Calculated properties

hydroxylated monoclinic HfO2(-111), with 2.3 terminal OH and 2.3 bridging OH per nm², reaction O-H* + InCp → O-In* + CpH (first ligand exchange), 1.31 nm² cell
functional: r²SCAN+rVV10
computed E_gap (thin slab, incl. surface states, before reaction): 4.84 eV

dimerized Si₀.₅Ge₀.₅(100)-(2×1) with all dimer atoms singly capped by hydrogen, etch step (*Si)SiH3 + *Ge-H → *Si-*Ge + SiH4(g) (SiH4 leaving, with a neighbour's H; once the site has reacted with 2 H2), before its 2.35 Å bond breaks, the reacting Si has bonded neighbors H at 1.48, 1.49, 1.49 Å and Si at 2.35 Å, simulation cell area 1.22 nm²
functional: HSE06-D3(BJ)//r²SCAN+rVV10
remark: its k-points omit Γ, so the gap may be too wide; one random arrangement of the alloy
computed electronic gap of the starting thin slab model, counting surface states: 2.21 eV
HOMO level of the slab before the etch step (E_vac = 0): -5.31 eV
energy of the lowest unoccupied state of the initial slab, referenced to vacuum: -3.10 eV
computed transition-state bandgap of the thin slab with surface states: 0.95 eV

bare (110)-oriented GaSb substrate, etch step CH3F(g) → CH3 (on 1 Sb) + F (on 1 Ga) (CH3F breaking its C-F bond), simulation box with 1.58 nm² in-plane area
functional: r²SCAN+rVV10
remark: its k-points omit Γ, so the gap may be too wide
computed electronic gap of the starting thin slab model, counting surface states: 1.33 eV
computed transition-state bandgap of the thin slab with surface states: 1.31 eV
computed bandgap of the thin slab with surface states in the adsorbed-product configuration: 1.26 eV

hydroxylated α-Al2O3(0001), with 5.1 terminal OH and 5.1 bridging OH per nm², etch step *Al + *OH + HCl(g) → *Al-Cl + H2O(g) (HCl turning OH into H2O), 1.37 nm² cell
functional: HSE06-D3(BJ)//r²SCAN+rVV10
computed electronic gap of the starting thin slab model, counting surface states: 6.73 eV
HOMO level of the slab before the etch step (E_vac = 0): -8.36 eV
energy of the lowest unoccupied state of the initial slab, referenced to vacuum: -1.63 eV
computed band gap E_g of the thin slab after reaction (surface states included, any gas-phase product removed): 6.75 eV
vacuum-aligned highest occupied level of the product slab, free of gaseous products: -8.58 eV
lowest unoccupied orbital energy ε_LUMO of the slab relative to E_vac (post-step, any volatile product removed): -1.82 eV